transition-state theory on optB88-vdW//r²SCAN+rVV10 (no better than guessing on published processes) run on TiN(111), with a full layer of NH in the places of the next N versus amorphous SiO2 with 4.1 OH per nm², initial uptake of HfCl4 with no inhibitor, precursor at 10 Pa (remark: r2SCAN+rVV10 missed its lab check on sticking probabilities; first steps on ideal surfaces, not a film's selectivity; one patch of a glass that a learned potential made; the slab has a lower form; this approach missed its lab check on selectivity) finished: log10 of the uptake rate on NH-covered TiN over that on SiO2 (150 °C) = 0.0, log10 of the uptake rate on NH-covered TiN over that on SiO2 (250 °C) = 0.0, log10 of the uptake rate on NH-covered TiN over that on SiO2 (350 °C) = 0.1